{"formula": "Ti4PtCu", "sg": "P4/mmm", "xc": "r²SCAN", "remark": "without LO-TO splitting", "maximum zone-center phonon frequency (no LO-TO splitting) [cm^-1]": 315}